Computed values

compound & case & theory & remark & result \\
\hline
amorphous InGaZnO4 & 11 O atoms (those within 4 Å of the defect) at an O vacancy (charge 0; the missing O was bonded to 3 In and 1 Zn; nearest metals In at 1.7 Å, Zn at 1.7 Å, In at 2.3 Å, In at 2.6 Å and Ga at 3.6 Å) & DFT-r2SCAN & not checked against measurements; a learned potential made the glass & mean O 1s ΔBE (initial state, same atoms, defective minus defect-free) 0.00 eV \\
amorphous In$_2$O$_3$ & 11 non-hydroxyl O atoms (those within 4 Å of the defect) at interstitial H (charge -1; as a hydroxyl; nearest metals In at 2.7 Å, In at 2.8 Å, In at 2.9 Å, In at 3.0 Å and In at 3.1 Å) & DFT-r2SCAN & not checked against measurements; a learned potential made the glass; it may ionize in a larger cell; metals trap two of the electrons, and in HSE06 such forms are almost never as stable as charge +1; without the cell's charged background, about 0.2 eV higher per unit of positive charge & mean O 1s ΔBE (initial state, same atoms, defective minus defect-free) -0.03 eV \\
amorphous InGaZnO_x (In/Ga/Zn molar ratio 1/1/2) & 10 O atoms (those within 4 Å of the defect) at an O vacancy (charge 0; the missing O was bonded to 2 Ga and 1 Zn; nearest metals Ga at 1.4 Å, Ga at 1.4 Å, Zn at 2.1 Å, In at 3.1 Å and Zn at 3.2 Å) & DFT-r2SCAN & not checked against measurements; a learned potential made the glass & mean O 1s ΔBE (initial state, same atoms, defective minus defect-free) 0.15 eV \\
a-In-Zn-O (cation ratio In:Zn = 1:5) & 13 O atoms (those within 4 Å of the defect) at an O vacancy (charge 0; the missing O was bonded to 3 In; nearest metals In at 1.8 Å, In at 1.9 Å, In at 2.3 Å, Zn at 3.1 Å and Zn at 3.2 Å) & DFT-r2SCAN & not checked against measurements; a learned potential made the glass & mean O 1s ΔBE (initial state, same atoms, defective minus defect-free) 0.02 eV \\
amorphous In-Ga-Zn oxide (In:Ga:Zn = 1:4:1) & 15 O atoms (those within 4 Å of the defect) at an O vacancy holding two H (charge 0; as two H on metals; the missing O was bonded to 1 In and 2 Ga; nearest metals Ga at 2.1 Å, Ga at 2.4 Å, In at 2.5 Å, Ga at 2.9 Å and Ga at 3.3 Å) & DFT-r2SCAN & not checked against measurements; a learned potential made the glass & mean O 1s ΔBE (initial state, same atoms, defective minus defect-free) -0.03 eV \\
amorphous InGaZnO_x (In/Ga/Zn molar ratio 1/1/4) & 13 O atoms (those within 4 Å of the defect) at an O vacancy holding one H (charge +1; as H on metal; the missing O was bonded to 4 Zn; nearest metals Zn at 2.0 Å, Zn at 2.0 Å, Zn at 2.0 Å, Zn at 3.0 Å and Zn at 3.4 Å) & DFT-r2SCAN & not checked against measurements; a learned potential made the glass; without the cell's charged background, about 0.2 eV higher per unit of positive charge & mean O 1s ΔBE (initial state, same atoms, defective minus defect-free) 0.06 eV \\
amorphous In-Ga-Zn oxide (In:Ga:Zn = 3:1:1) & 10 O atoms (those within 4 Å of the defect) at an O vacancy (charge 0; the missing O was bonded to 1 In and 3 Zn; nearest metals In at 1.2 Å, Zn at 2.0 Å, Zn at 2.4 Å, Zn at 2.8 Å and Zn at 3.3 Å) & DFT-r2SCAN & not checked against measurements; a learned potential made the glass & mean O 1s ΔBE (initial state, same atoms, defective minus defect-free) -0.05 eV \\
amorphous SiO$_2$ layer on beta-Ga$_2$O$_3$(010) & model's 22 O atoms bonded to four Ga in the β-Ga2O3 in a stack & PBEsol on HSE06 geometries & atoms' shifts narrowly missed their lab check; one small model of the interface & mean initial-state O 1s binding-energy shift (relative to the mean line inside the β-Ga2O3) 0.22 eV; lowest initial-state O 1s binding-energy shift (relative to the mean line inside the β-Ga2O3) -0.09 eV; highest initial-state O 1s binding-energy shift (relative to the mean line inside the β-Ga2O3) 0.63 eV \\
amorphous InGaZnO_x (In/Ga/Zn molar ratio 2/2/1) & 15 O atoms (those within 4 Å of the defect) at interstitial H (charge -1; as H on metal; nearest metals Zn at 1.9 Å, In at 1.9 Å, In at 2.1 Å, In at 3.2 Å and In at 3.3 Å) & DFT-r2SCAN & not checked against measurements; a learned potential made the glass; usually not the lowest form at this charge; without the cell's charged background, about 0.2 eV higher per unit of positive charge & mean O 1s ΔBE (initial state, same atoms, defective minus defect-free) -0.05 eV \\
amorphous In-Ga oxide (In:Ga = 1:1) & 12 O atoms (those within 4 Å of the defect) at an O vacancy (charge +2; the missing O was bonded to 2 In and 1 Ga; nearest metals In at 2.2 Å, In at 2.4 Å, Ga at 2.8 Å, Ga at 3.1 Å and Ga at 3.4 Å) & DFT-r2SCAN & not checked against measurements; a learned potential made the glass; includes a lasting rearrangement of the glass; without the cell's charged background, about 0.2 eV higher per unit of positive charge & mean O 1s ΔBE (initial state, same atoms, defective minus defect-free) 0.19 eV \\
amorphous Ga$_2$O$_3$ & 12 O atoms (those within 4 Å of the defect) at an O vacancy (charge 0; the missing O was bonded to 3 Ga; nearest metals Ga at 1.2 Å, Ga at 1.9 Å, Ga at 2.5 Å, Ga at 3.3 Å and Ga at 3.4 Å) & DFT-r2SCAN & not checked against measurements; a learned potential made the glass; includes a lasting rearrangement of the glass & mean O 1s ΔBE (initial state, same atoms, defective minus defect-free) 0.15 eV \\
TaN(001)/a-Al$_2$O$_3$/TaN(001) stack with 4.8 extra O atoms per nm² & model's 14 O atoms bonded to one Al and one Ta in the amorphous Al2O3 in a stack & PBEsol on r2SCAN geometries & atoms' shifts narrowly missed their lab check; one small model of the interface; the stack has a lower, rebuilt form; the shift's zero is unsure by a few tenths of an eV & mean O 1s binding energy shift in the initial-state approximation, relative to the average binding energy in amorphous Al$_2$O$_3$ at 3–5.5 Å from the metal 0.02 eV; lowest O 1s binding energy shift without final-state screening, with zero at the mean line in amorphous Al$_2$O$_3$ at a distance of 3 to 5.5 Å from the metal -0.29 eV; maximum initial-state contribution to the O 1s binding-energy shift, measured from the mean line 3 to 5.5 Å into the amorphous Al$_2$O$_3$ from the metal 0.73 eV \\
Si$_4$O$_5$N$_2$/Si(001) stack & model's 54 O atoms bonded to two Si in the amorphous Si4O5N2 in a stack & PBEsol on HSE06 geometries & atoms' shifts narrowly missed their lab check; one small model of the interface & mean initial-state O 1s binding energy shift relative to the average in the amorphous Si$_4$O$_5$N$_2$ interior -0.01 eV; minimum O 1s binding energy shift without final-state screening, measured from the average line inside the amorphous Si$_4$O$_5$N$_2$ -0.43 eV; max. initial-state O 1s BE shift (vs. mean BE inside the a-Si$_4$O$_5$N$_2$) 0.47 eV \\